Calculated properties

Calculations on electrons in ordered Hg0.5Zn0.5Te in I-42d, No. 122 with HSE06 + SOC yield a Seebeck coefficient S at T = 900 K and doping concentration 1e+18 cm⁻³ of -305 uV/K and a Seebeck coefficient S at T = 900 K and doping concentration 1e+19 cm⁻³ of -140 uV/K. Calculations on holes in Mg2Si2As3P in C2 with HSE06 + SOC yield a Seebeck coefficient S at T = 900 K and doping concentration 1e+18 cm⁻³ of 687 uV/K, a Seebeck coefficient S at T = 900 K and doping concentration 1e+19 cm⁻³ of 491 uV/K, a Seebeck coefficient S at T = 900 K and doping concentration 1e+20 cm⁻³ of 306 uV/K and a Seebeck coefficient S at T = 900 K and doping concentration 1e+21 cm⁻³ of 151 uV/K. With r2SCAN + SOC, we obtain for holes in ZrSnTe4 in Cmc21, No. 36 (remark: The undoped crystal's own electrons and holes change the coefficient by 10 μV/K or more up to 10¹⁹ per cm³ at 600 K and up to 10²⁰ at 900 K, and the second set's often at heavier doping and lower temperature too. Those values hang on the gap, and on giving electrons and holes the same relaxation time. r2SCAN usually makes a gap too narrow. HSE06 gives these bands a gap of 0.50 eV) a Seebeck coefficient S at T = 300 K and doping concentration 1e+18 cm⁻³ of 372 uV/K, a Seebeck coefficient S at T = 300 K and doping concentration 1e+19 cm⁻³ of 192 uV/K, a Seebeck coefficient S at T = 300 K and doping concentration 1e+20 cm⁻³ of 64 uV/K and a Seebeck coefficient S at T = 300 K and doping concentration 1e+21 cm⁻³ of 24 uV/K. Calculations on LiSbF6 in R-3, No. 148 with r²SCAN yield a ν of the strongest IR band of 638 cm^-1, an intensity of the strongest IR band of 508 km/mol, a ΣI_IR of 1842 km/mol and a highest longitudinal-optic (LO) polar mode frequency of 700 cm^-1.